Calculated properties

crystal & system & method & remark & result \\
\hline
amorphous GeSe & reaction Ge-Se + HCl → Ge-Cl + H-Se of one molecule with one Ge-Se bond, at one 2.4 Å bond picked as typical, with the attacked Ge bonded to 2 Se and 2 Ge, and the leaving Se to 2 Ge at an angle of 96° to the bond & transition-state theory on r2SCAN+rVV10 & not checked against measurements; a learned potential made the glass; other bonds change too; the highest of 2 saddles; rough, as the saddle's unstable mode wasn't resolved; the attacked bond doesn't fully break; no tunnelling or back reaction & log10 of the attempt frequency in s⁻¹ at 25 °C, including the zero-point energy factor 12.5; log10 of the first-order rate constant in s⁻¹ at 400 °C for a molecule adjacent to the bond 4.1; common logarithm of the rate per bond in s⁻¹ at sorption equilibrium with 1 bar of gas at 400 °C -3.9; log10 of the attempt frequency in s⁻¹ at 400 °C, including the zero-point energy factor 12.8; log10 of the first-order rate constant in s⁻¹ at 900 °C for a molecule adjacent to the bond 7.9; common logarithm of the rate per bond in s⁻¹ at sorption equilibrium with 1 bar of gas at 900 °C 0.2 \\
low-density SiO₂ glass & reaction Si-O + H2 → Si-H + H-O of one molecule with one Si-O bond, at one Si–O–Si linkage of 134°, 1.64 Å breaking bond selected for a low-energy final state, target Si bonded to 4 O, leaving O to 2 Si & transition-state theory on r2SCAN+rVV10 & not checked against measurements; the glass is a bond-switching model; no tunnelling or back reaction & log10 of the attempt frequency in s⁻¹ at 900 °C, including the zero-point energy factor 9.5 \\
amorphous GeSe2 & reaction Se-Se + CH3OH → Se-OCH3 + H-Se of one molecule with one Se-Se bond, at one 2.35 Å bond picked as typical, with the attacked Se bonded to 1 Se and 1 Ge, and the leaving Se to 1 Se and 1 Ge at an angle of 100° to the bond & transition-state theory on r2SCAN+rVV10 & not checked against measurements; a learned potential made the glass; the highest of 2 saddles; no tunnelling or back reaction & log10 of the attempt frequency in s⁻¹ at 900 °C, including the zero-point energy factor 13.0 \\
Si₂N₂O with an amorphous structure & reaction Si-N + H2S → Si-SH + H-N of one molecule with one Si-N bond, a single 1.73 Å bond taken as typical, Si under attack has 1 Si–O and 3 Si–N bonds, leaving N bridges 3 Si with angles of 108° and 111° to the attacked bond & transition-state theory on r2SCAN+rVV10 & not checked against measurements; a learned potential made the glass; the attacked bond doesn't fully break; no tunnelling or back reaction & log10 of the attempt frequency in s⁻¹ at 900 °C, including the zero-point energy factor 12.4 \\